First-principles data

When the F–vacancy complex (F_{O}–Va_{O}) in θ-alumina (charge 0, spin 1/2, on the O site with 3 Al at a mean 1.83 Å and the O site with 3 Al at a mean 1.79 Å, about C1 symmetry, nucleus: Al with 3 O at 1.78 to 1.84 Å and 1 Al at 2.46 Å, 2.46 Å from the atom with the most spin) is calculated with PBEsol on HSE06 geometries (remark: the isotropic part lacks core polarization), the a_iso(²⁷Al) is 278 MHz and the ²⁷Al anisotropic hyperfine constant b (A∥ = a + 2b) is 17.3 MHz.
When the reaction As-As + HF → As-F + H-As of one molecule with one As-As bond in As2Se3 in the amorphous state (one bond, 2.55 Å, low-TS site, attacked As: 2 Se, 1 As, leaving As: 2 Se, 1 As, at 101° and 103° to the bond) is calculated with r²SCAN+rVV10 (remark: barely checked against measurements; a learned potential made the glass; other bonds change too; probably about 0.2 eV too low, to judge by coupled cluster on molecules; the highest of 3 saddles), the E(TS) − E(free molecule) − E(empty glass) is 0.76 eV and the activation energy relative to the molecule's lowest-energy state next to the bond is 1.22 eV.